{"formula": "TlMoF6", "sg": "C2/m", "xc": "r²SCAN", "remark": "the magnetic order is undecided", "largest atomic moment [μB]": 0.50, "magnetisation [T]": 0.09, "lead of parallel spins over the best other order [meV per magnetic atom]": 0.0}
{"formula": "LiMg2Mn2CrO8", "sg": "Cm", "xc": "r²SCAN+U", "energy of formation [eV/atom]": -2.40}
{"formula": "Fe8O9", "sg": "P-3", "xc": "r²SCAN+U", "density [g/cm³]": 5.58, "energy above competing phases [meV/atom]": 62}
{"formula": "Li2Co3TeO8", "sg": "C2/m", "xc": "r²SCAN+U", "largest atomic moment [μB]": 2.58, "magnetisation [T]": 0.24, "lead of parallel spins over the best other order [meV per magnetic atom]": 6}